Calculated properties

According to DFT-PBEsol, a neutral hafnium antisite on the zirconium site in HfZr2TiO8 [I-42m] (cell size N_atoms = 24) has a calculated widest gap near the Fermi level of 3.457 eV and a calculated gap between filled and empty levels of 3.457 eV.
At the DFT-PBE level, a substitutional silicon dopant (site 1 of 2) in ST12 Ge (1/24 substitution) shows a lattice constant a of 6.002 Å, a lattice constant c of 7.102 Å, a mean distance from the doped site to its 4 nearest neighbours of 2.466 Å and a change in volume per atom of -0.608 %.
At the PBE+D3(BJ) level, K2MgH2F2 (001) [I4/mmm] (thickness t = 6.6 Å) shows a surface energy of 0.3 J/m2.
At the PET-OMAD-S+D3(BJ) (machine-learned potential) level, In9AlGa2Te3Se9 [P31m] shows an energy of mixing from In3GaTeSe3 and In3AlTeSe3 in the P3m1 structure of -0.042 meV/atom.
At the DFT-PBEsol level, tetragonal SiS2 (110) [I-42d] (thickness t = 5.7 Å) shows an ionization potential of 6.3 eV.
According to WC, the (110) surface of FeMn [Pm-3m] (5.9 Å film) has a spin polarisation near the Fermi level of -4.07 % and a largest spin moment on one atom of 3.146 μB.
At the PBE+D3(BJ) level, chlorine incorporated on the selenium sublattice in W4S7Se [P3m1] (1/4 substitution) (remark: doubtful) shows a net spin moment of the cell of 0.104 μB and a largest spin moment on one atom of 0.013 μB.
According to DFT-PBE, phosphorus incorporated on the sulfur sublattice (site 1 of 3) in La3AgSiS7 [P63] (x_P = 7.14%) has a net spin moment of the cell of 0.999 μB and a largest spin moment on one atom of 0.264 μB.
At the DFT-PBEsol level, TaVC2 (110) [P4/mmm] (thickness t = 4.3 Å) shows a density of states within about 0.2 eV of the Fermi level of 0.478 states/eV per atom.
At the DFT-PBEsol level, As substituting for Si (next to 5 Co and 3 Fe) in Fe3Co3Si2 [R3m] (12.5% As) shows a net spin moment of the cell of 42.34 μB and a largest spin moment on one atom of 2.703 μB.
According to HSE06@PBE, PbHfS3 (010) [Pnma] (thickness t = 5.7 Å) has an electron affinity of 3.7 eV.
At the DFT-r2SCAN level, GaAlNAs (11-20) [P3m1] (thickness t = 7.0 Å) (remark: doubtful: it includes the strain energy of another functional's geometry) shows a surface energy of 0.1 J/m2.
According to DFT-HSE06, Sc3AlGa4S12 [R3] has a calculated band gap of 2.1 eV.
According to rev-vdW-DF2, WTiSe4 [P-6m2] has a density of states within about 0.4 eV of the Fermi level of 0.303 states/eV per atom.
According to DFT-HSE06, NaScSTe (11-20) [R3m] (thickness t = 6.0 Å) has an ionization potential of 5.1 eV.
At the DFT (LDA) level, 1T-TiSe2 [P-3m1] shows a density of states within about 0.2 eV of the Fermi level of 0.340 states/eV per atom and a mean Fermi velocity of 3.626 10⁵ m/s.
At the DFT-r2SCAN level, Al2NP [R-3m] shows a lattice constant a of 3.149 Å and a lattice constant c of 16.47 Å.
At the revPBE level, BaAu2PbO4 (010) [C2/m] (thickness t = 7.6 Å) shows an electron affinity of 4.2 eV.
According to DFT-PBEsol, merenskyite (PdTe2) has a density of states within about 0.2 eV of the Fermi level of 0.479 states/eV per atom.
According to DFT-HSE06, the (110) surface of HgTe [F-43m] (9.4 Å film) has a calculated band gap of 1.2 eV. As measured, bulk HgTe (F-43m) has a band gap of 0.0 eV (300 K).
According to DFT (LDA), In2AlGaAs3Sb [Pmm2] has an energy of mixing from In2Ga2As3Sb and In2Al2As3Sb in the Pmm2 structure of -8.669 meV/atom.
At the DFT-PBE level, Sr2RuSnO6 [I4/m] shows a calculated band gap of 0.0 eV.
According to DFT-r2SCAN, TiReSi (10-10) [P-62m] (thickness t = 7.8 Å) has a work function of 4.6 eV.
According to PBE0@PBE, the (100) surface of SrZnPF [P4/nmm] (4.0 Å film) has a calculated band gap of 2.8 eV.